Calculations on Ag4Cu4BiSb3 (space group P-43m) with HSE06 hybrid DFT yield a density of states within about 0.4 eV of the Fermi level of 0.328 states/eV per atom, a highest zone-centre vibration of the computed cell of 179.5 cm⁻¹ and an energy of mixing from AgCuSb and AgCuBi in the F-43m structure of 0.086 meV/atom.
Calculations on LaBi2O4Br (space group P4/mmm) with HSE06 hybrid DFT (remark: without LO-TO splitting) yield a highest zone-center phonon frequency of 524 cm-1.
With DFT (PBEsol), we obtain for CuGeSiP3 (space group Cm) (remark: without LO-TO splitting) a highest zone-center phonon frequency of 494 cm-1.
With rVV10, we obtain for OsTlOCl4 (space group C2/m) a bulk modulus of 38 GPa.
With DFT (PBEsol), we obtain for ordered InSi0.5Ge0.5O3 (space group P31m) a static dielectric constant of 8.8.
With DFT-LDA, we obtain for Si5Sn (space group P3m1) (remark: without LO-TO splitting) a highest zone-center phonon frequency of 494 cm-1.
With DFT (PBEsol), we obtain for Ca3Al2Te6 (space group R3) ((0001)-plane biaxial strain: -1%) a strain normal to the (0001) plane of 0.477 %.
Calculations on ThOsH6 (space group R-3m) (+3% (10-10) biaxial strain, out-of-plane dimension fixed) with DFT (PBEsol) (remark: without LO-TO splitting) yield a highest zone-center phonon frequency of 2021 cm-1.
Calculations on InSn (space group P4/mmm) with PET-OMat-S (machine-learned potential) yield a volume of 28.0 Å³/atom.
With r2SCAN meta-GGA, we obtain for BeZn5SSe5 (space group Pm) a static dielectric constant of 9.1.
Calculations on SrCaAuBi (space group F-43m) with DFT (PBEsol) yield a formation energy of -0.83 eV/atom.
Calculations on BaLa3Zn2 (space group P4mm) with DFT (PBEsol) yield a bulk modulus of 28 GPa.